When Ag3 Au1 Se1 Te1 (R3) (ε<sub>biax</sub> = +0.8% in the (0001) plane) is calculated with DFT-HSE06 (remark: without LO-TO splitting), the top zone-centre optical mode is 203 1/cm. We ran DFT-PBEsol on Cu2 Ga2 S1 Te3 (C2) (+3.6% [100]/[010] shear strain) (remark: without LO-TO splitting) and found that its top zone-centre optical mode is 310 1/cm. When CsAuO (Cmcm) is calculated with DFT-PBEsol (remark: without LO-TO splitting), the top zone-centre optical mode is 526 1/cm. We ran DFT-PBEsol on Al7 In1 (Fm-3m) (remark: without LO-TO splitting) and found that its top zone-centre optical mode is 288 1/cm. We ran DFT-r2SCAN on AlIn3AsSb3 (Pmm2) (remark: without LO-TO splitting) and found that its top zone-centre optical mode is 313 1/cm. We ran DFT-r2SCAN on Al1 Cu1 (P6/mmm) (+2.4% axial strain along [1-100] at fixed cross-section) (remark: without LO-TO splitting) and found that its top zone-centre optical mode is 351 1/cm. When As1 Ga1 S4 (I-4) is calculated with DFT-r2SCAN (remark: without LO-TO splitting), the top zone-centre optical mode is 408 1/cm. When Ag1 Ba1 Ca1 Ir1 N1 (Imma) (ε<sub>biax</sub> = -1% in the (001) plane) is calculated with PET-OMat-S (machine-learned potential) (remark: without LO-TO splitting), the top zone-centre optical mode is 871 1/cm. When magnesium boron nitride (P4/mmm) is calculated with DFT-r2SCAN (remark: without LO-TO splitting), the top zone-centre optical mode is 1777 1/cm. We ran DFT-r2SCAN on ecandrewsite (zinc metatitanate) (remark: without LO-TO splitting) and found that its top zone-centre optical mode is 705 1/cm. We ran DFT-r2SCAN on Al2 In1 N2 P1 (P3m1) (remark: without LO-TO splitting) and found that its top zone-centre optical mode is 751 1/cm. We ran DFT (LDA) on Cu2Si (Fm-3m) (remark: without LO-TO splitting) and found that its top zone-centre optical mode is 347 1/cm.